PET-OMat-S (machine-learned potential) predicts that CoNi3Al4 (space group P4/mmm) (-1.5% biaxial strain in the (001) plane) has a cell volume per atom of 12 Å³ per atom.
GGA-PBEsol predicts that ordered MoSi₁.₅Ge₀.₅ (space group Amm2) has a cell volume per atom of 14 Å³ per atom.